Cd4ZnHgSe5Te (space group Cm), uniaxial strain ∥ [001]: -1.5% by DFT (PBEsol) => E(ε) − E(0) 0.843 meV atom⁻¹, uniaxial stress (tension positive) -0.581 GPa
PbSnS2 (space group Amm2), +1% isotropic strain within the (001) plane by TASK => electron effective mass 0.24 m_e
Sc3Ga2Al3P8 (space group Cmm2), +0.8% isotropic strain within the (001) plane by hybrid DFT (HSE06) => calculated minimum vertical band gap 1.758 eV
Nb3InN (space group Cmcm) by HSEsol => cell volume per atom 15 Å³/atom
Mg4HgTe5 (space group R-3m) by vdW-DF3-opt1 (remark: doubtful: it includes the strain energy of another functional's geometry) => ΔHf -0.7 eV/atom
MgLa2FeS6 (space group R-3) by DFT (r2SCAN) (remark: doubtful) => ΔHf -1.6 eV/atom
Hf8Co4As3P (space group Cm) by DFT (PBEsol) => ΔHf -0.8 eV/atom
V7Pd9 (space group I4/mmm), at the lattice parameters of Mn7Pd9 by HISS => calculated band gap Eg 0.0 eV
Pb2CdSnTe4 (space group Cccm) by DFT (PBEsol) (remark: doubtful: it relaxed to a cell whose proportions differ from the given one's by over 8%) => cell volume per atom 31 Å³/atom
Pb4SSe3 (space group C2/m) by M06-SX => calculated band gap Eg 0.9 eV
FePd6Sb (space group P4/mmm) by DFT-LDA (remark: doubtful: it includes the strain energy of another functional's geometry) => ΔHf -0.2 eV/atom
Zn3CdGa2N2O4 (space group P1) by DFT (r2SCAN) => a-axis length 5.321 Å, b 5.639 Å, c lattice constant 5.694 Å, ρ 6.024 g/cm3, average nearest-neighbor distance ⟨dNN⟩ 1.942 Å, shortest N–neighbor distance in the first coordination shell 1.880 Å